Compound, Space group, System, experiment, Method, Remark, Result
epsilon-Sn2Au(100) surface, -, 3.5 Å film, -, PBE, doubtful: it includes the strain energy of another functional's geometry, γ_surf 0.4 J/m²
Ru2PAs(010) surface, Pmc21, 19.4 Å film, -, PBE, -, electronic DOS in a window of about ±0.2 eV centered on the Fermi energy 0.533 states/eV per atom
Bi2Pt3S2, I213, "B substitutional on S, 1 in 8", -, revPBE, doubtful: it includes the strain energy of another functional's geometry, substitution energy 2.0 eV
AlCuAsI, R3m, "atomically thin sheet, 1 layer", -, PBE+D3(BJ), -, avg. NN distance r_NN 2.495 Å; out-of-plane distance between the outermost atoms 4.174 Å; length of lattice vector a 3.880 Å
Nb3AsP2, Imm2, -, -, PET-OMat-S (machine-learned potential), -, ΔE_f -0.9 eV atom⁻¹
CuTe2I, P21/c, "(100) surface, 7.9 Å film", -, PBEsol, -, avg. NN distance r_NN 2.525 Å; film thickness (nucleus to nucleus) 5.676 Å; shortest interatomic distance 2.481 Å
ScCl3, R-3, "atomically thin sheet, 3 layers", -, LDA, -, electron affinity χ 4.6 eV
ilmenite NaSbO3, R-3, -, -, PBEsol, -, ΔE_f -1.7 eV atom⁻¹
Cu2InSb, P-6m2, -, -, AM05, -, ΔE_f 0.1 eV atom⁻¹
Al4Sb2AsP, P-42m, -, -, LDA, -, calculated largest energy gap near the Fermi level 0.589 eV; calculated E_LUMO − E_HOMO 0.589 eV
t-HfO2, -, "Si substitutional on Hf, under +3% of biaxial strain in the (001) plane, 6.25% Si", -, PBEsol, -, length of lattice vector a 3.659 Å; lattice constant c 5.063 Å; average distance from the impurity site to the 4 nearest atoms 1.680 Å; relative change in volume per atom -0.297 %
WS2, Pmn21, -, "WS2 (phase not stated): band gap = 1.4 eV (indirect, multilayer)", rev-vdW-DF2, -, calculated band gap 0.0 eV